Simulation summary

crystal & symmetry & system & method & remark & K_0 [GPa] \\
\hline
MgPd4Pt4 & I4/mmm & - & EAM (force field) & - & 225 \\
Ca2CdO3 & P-3m1, no. 164 & - & MACE-MPA-0 (machine-learned potential) & - & 109 \\
Cd3Zn3S2Se4 & Pm, no. 6 & - & Stillinger-Weber (force field) & - & 66 \\
K2MgBr2Cl2 & I4/mmm & - & PBEsol & - & 22 \\
WIr2Co & Amm2, no. 38 & - & r2SCAN & - & 325 \\
ErAuAg & I4mm, no. 107 & - & MACE-MPA-0 (machine-learned potential) & - & 90 \\
ordered W0.5Mo0.5N & P-6m2, no. 187 & in the NbMoN2 lattice & PBEsol & doubtful: the result may have an error that comes from the set-up or the analysis & 343 \\
Mg2ZnAl & Amm2, no. 38 & - & SOGGA & - & 57 \\
AuSn & P4/mmm & - & PBEsol & - & 92 \\
CdIn2SiO6 & R3, no. 146 & R3 atomic arrangement with 62% mixed pairs & SevenNet-0 (machine-learned potential) & - & 157 \\
Cr4AgHgSe8 & F-43m & - & r2SCAN & - & 72 \\
HfTiZr4In4 & P4/m & - & PET-OMat-S (machine-learned potential) & - & 94 \\